DFT results

monoclinic ZrO2 (P21/c), Be on Zr's site, with the pure elements as reservoirs
functional: r²SCAN with HSE06 band edges
remark: not checked against measurements
E_form (EF at midgap): 5.96 eV
energetically most favorable charge state, Fermi level halfway between VBM and CBM: -2 e

indium(III) arsenide (InAs), interstitial Pd atom, chemical potentials referenced to the elemental phases
functional: HSE06
remark: a lower state may be missing; a hybrid suits this metal reservoir poorly; not checked against measurements
E_form (EF at midgap): 0.48 eV
energetically most favorable charge state, Fermi level halfway between VBM and CBM: 0.00 e
defect formation energy at the valence band maximum (q = +1): 0.41 eV
defect formation energy at the valence band maximum (q = 0): 0.48 eV

2H-tungsten disulphide (P63/mmc), Nb replacing W, chemical potentials referenced to the elemental phases
functional: r²SCAN+rVV10 with HSE06 band edges
remark: not checked against measurements
E_form (EF at midgap): -1.52 eV
energetically most favorable charge state, Fermi level halfway between VBM and CBM: -1 e

cubic ordered In0.75Al0.25As (P-43m), interstitial Na atom, ordered alloy, chemical potentials referenced to the elemental phases
functional: r²SCAN+rVV10 with HSE06 band edges
remark: a lower state may be missing; not checked against measurements
E_form (EF at midgap): -0.34 eV
energetically most favorable charge state, Fermi level halfway between VBM and CBM: 1 e

GeSi3 (P-4m2), interstitial Ti, an ordered alloy, with the pure elements as reservoirs
functional: rev-vdW-DF2 with HSE06 band edges
remark: a lower state may be missing; not checked against measurements
E_form (EF at midgap): 1.24 eV
energetically most favorable charge state, Fermi level halfway between VBM and CBM: 1 e

zinc-blende GeSi (F-43m), Ru on Si's site, with the pure elements as reservoirs
functional: rev-vdW-DF2 with HSE06 band edges
remark: not checked against measurements
E_form (EF at midgap): 1.47 eV
energetically most favorable charge state, Fermi level halfway between VBM and CBM: 0.00 e

rhombohedral IGZO (ZnInGaO4) (R3m), Ti replacing Zn, chemical potentials referenced to the elemental phases
functional: r²SCAN with HSE06 band edges
remark: not checked against measurements
E_form (EF at midgap): -6.24 eV
energetically most favorable charge state, Fermi level halfway between VBM and CBM: 2 e

β-moly disilicide (P6222), Ge replacing Si, chemical potentials referenced to the elemental phases
functional: r²SCAN with HSE06 band edges
remark: an unsure finite-size correction; not checked against measurements
E_form (EF at midgap): 0.74 eV
energetically most favorable charge state, Fermi level halfway between VBM and CBM: 0.00 e

zinc(II) selenide (ZnSe), interstitial F atom, chemical potentials referenced to the elemental phases
functional: rev-vdW-DF2 with HSE06 band edges
remark: a lower state may be missing; not checked against measurements
E_form (EF at midgap): -1.92 eV
energetically most favorable charge state, Fermi level halfway between VBM and CBM: -1 e

rutile stannic oxide (P42/mnm), interstitial Co atom, chemical potentials referenced to the elemental phases
functional: rev-vdW-DF2 with HSE06 band edges
remark: a lower state may be missing; an unsure finite-size correction; not checked against measurements
E_form (EF at midgap): -0.33 eV
energetically most favorable charge state, Fermi level halfway between VBM and CBM: 3 e

cubic carbon (C) (Fd-3m), Pt substitutional, chemical potentials referenced to the elemental phases
functional: r²SCAN with HSE06 band edges
remark: not converged with the cell's size; not checked against measurements
E_form (EF at midgap): 13.03 eV
energetically most favorable charge state, Fermi level halfway between VBM and CBM: 0.00 e

4H-carborundum (P63mc), W replacing Si, Wyckoff 2a site with 4 C neighbours, mean distance 1.88 Å, chemical potentials set to the elemental phases
functional: r²SCAN with HSE06 band edges
remark: not checked against measurements
E_form (EF at midgap): 4.25 eV
energetically most favorable charge state, Fermi level halfway between VBM and CBM: 1 e